Calculated properties

bare molybdenum(110), reaction BuCCH → C6H9* + H* (by C-H scission; BuCCH = 1-hexyne), 1.12 nm² surface unit cell, gas-phase pressure of 10 Pa | transition-state theory on rev-vdW-DF2//r2SCAN+rVV10 (remark: this method missed its lab check on sticking probabilities; assumes that the H is carried off) | log10 of the site-normalized net reaction rate in s⁻¹ at 150 °C, with competing channels neglected 2.2 | log10 of the site-normalized net reaction rate in s⁻¹ at 250 °C, with competing channels neglected 4.1 | log10 of the site-normalized net reaction rate in s⁻¹ at 350 °C, with competing channels neglected 4.4 | log10 of the site-normalized net reaction rate in s⁻¹ at 450 °C, with competing channels neglected 4.3
Al/Sc-terminated Al₃Sc(111) with adsorbed Al(CH₃)Br | optB88-vdW//rev-vdW-DF2 (remark: the same calculation in rev-vdW-DF2 missed its lab check) | formation energy referenced to solid Al and gas-phase HBr, CH₄ and H₂ -1.94 eV